[r²SCAN] Hf2Ag (I4/mmm, no. 139), dilute As dopant (remark: it replaces Ag): solution energy referenced to the solute chemical potential at saturation = 1.23 eV, relaxation volume ΔV_rel = -1.3 Å³ per solute atom
[r²SCAN] Ta3Ge (I-4), dilute As solute (remark: it replaces Ge): solution energy referenced to the solute chemical potential at saturation = 0.00 eV, relaxation volume ΔV_rel = -0.8 Å³ per solute atom
[r²SCAN] antiperovskite Mn4N (Pm-3m, no. 221), dilute Cu dopant (remark: it replaces Mn): solution energy referenced to the solute chemical potential at saturation = 0.07 eV, relaxation volume ΔV_rel = -1.8 Å³ per solute atom
[r²SCAN] MnB (Cmcm), dilute O solute on B's site: solution energy referenced to the solute chemical potential at saturation = 4.13 eV, relaxation volume ΔV_rel = 5.1 Å³ per solute atom
[r²SCAN] ScHf4N5 (I4/m, no. 87), dilute Nb dopant (remark: it replaces Hf): solution energy referenced to the solute chemical potential at saturation = 0.39 eV, relaxation volume ΔV_rel = -1.6 Å³ per solute atom
[r²SCAN] CrB-type YGe (Cmcm), dilute Ga solute (remark: it replaces Ge): solution energy referenced to the solute chemical potential at saturation = 0.01 eV, relaxation volume ΔV_rel = 1.8 Å³ per solute atom
[r²SCAN] Fe7Al (I4/mmm, no. 139), dilute Cu dopant (remark: it replaces Fe): solution energy referenced to the solute chemical potential at saturation = 0.47 eV, relaxation volume ΔV_rel = 0.1 Å³ per solute atom
[r²SCAN] anti-CdI2-type Ta2C, dilute substitutional oxygen impurity at the carbon site (O_C): solution energy referenced to the solute chemical potential at saturation = 1.03 eV, relaxation volume ΔV_rel = -1.7 Å³ per solute atom
[r²SCAN] Al3TiN4 (Pm-3m, no. 221), dilute Si dopant (remark: it replaces Ti): solution energy referenced to the solute chemical potential at saturation = 0.74 eV, relaxation volume ΔV_rel = -4.9 Å³ per solute atom
[r²SCAN] anti-CdI2-type Ti2O, dilute Se dopant (remark: it replaces Ti): solution energy referenced to the solute chemical potential at saturation = 2.53 eV, relaxation volume ΔV_rel = 4.3 Å³ per solute atom
[r²SCAN] TiSi (Cmcm), dilute Sc solute (remark: it replaces Ti): solution energy referenced to the solute chemical potential at saturation = 0.29 eV, relaxation volume ΔV_rel = 5.5 Å³ per solute atom
[r²SCAN] RuIr3O8 (Immm), dilute Fe solute (remark: it replaces Ru): solution energy referenced to the solute chemical potential at saturation = 0.66 eV, relaxation volume ΔV_rel = -5.0 Å³ per solute atom, solute magnetic moment = -1.2 Bohr magnetons
[r²SCAN] hexagonal Pd2Ge, dilute As dopant (remark: it replaces Ge): solution energy referenced to the solute chemical potential at saturation = -0.12 eV, relaxation volume ΔV_rel = 1.0 Å³ per solute atom
[r²SCAN] Mn3SnN antiperovskite, dilute Si dopant (remark: it replaces Sn): solution energy referenced to the solute chemical potential at saturation = 1.19 eV, relaxation volume ΔV_rel = -8.7 Å³ per solute atom
[r²SCAN] Mn3B4 (Immm), dilute O solute on B's site: solution energy referenced to the solute chemical potential at saturation = 5.55 eV, relaxation volume ΔV_rel = 4.2 Å³ per solute atom
[r²SCAN] ZrGe2 (Cmcm), dilute Ru solute (remark: it replaces Ge): solution energy referenced to the solute chemical potential at saturation = 1.45 eV, relaxation volume ΔV_rel = -2.8 Å³ per solute atom
[r²SCAN] CaPt2 (P6_3/mmc, no. 194), dilute Cu dopant (remark: it replaces Pt): solution energy referenced to the solute chemical potential at saturation = 0.19 eV, relaxation volume ΔV_rel = -3.0 Å³ per solute atom
[r²SCAN] Zr3Al3C5 (P6_3/mmc, no. 194), dilute Co dopant (remark: it replaces Al): solution energy referenced to the solute chemical potential at saturation = 1.93 eV, relaxation volume ΔV_rel = -1.4 Å³ per solute atom, solute magnetic moment = 1.9 Bohr magnetons
[r²SCAN] B31 NiSi, dilute As dopant (remark: it replaces Si): solution energy referenced to the solute chemical potential at saturation = 0.53 eV, relaxation volume ΔV_rel = 3.6 Å³ per solute atom
[r²SCAN] hexagonal WC, dilute Ni dopant (remark: it replaces W): solution energy referenced to the solute chemical potential at saturation = 3.17 eV, relaxation volume ΔV_rel = -2.3 Å³ per solute atom
[r²SCAN] C49-TiSi2, dilute Sb dopant (remark: it replaces Si): solution energy referenced to the solute chemical potential at saturation = 1.58 eV, relaxation volume ΔV_rel = 11.3 Å³ per solute atom
[r²SCAN] Cu2GeS3 (Imm2, no. 44), dilute P dopant (remark: it replaces S): solution energy referenced to the solute chemical potential at saturation = -0.02 eV, relaxation volume ΔV_rel = -0.9 Å³ per solute atom
[r²SCAN] B2 FeRh, dilute As dopant (remark: it replaces Fe): solution energy referenced to the solute chemical potential at saturation = 0.83 eV, relaxation volume ΔV_rel = 0.4 Å³ per solute atom
[r²SCAN] epsilon-AuSn2, dilute P dopant (remark: it replaces Sn): solution energy referenced to the solute chemical potential at saturation = 0.65 eV, relaxation volume ΔV_rel = -9.9 Å³ per solute atom